Computed values

α-Al2O3 [R-3c], Ge on Al's site next to a vacancy of Al, charge 0, spin 1, about C1 symmetry by r2SCAN on HSE06 geometries (remark: the ground state is unsure) → spin population summed over all Al atoms -0.03 electrons, spin population summed over all Ge atoms 0.00 electrons, spin population summed over all O atoms 2.03 electrons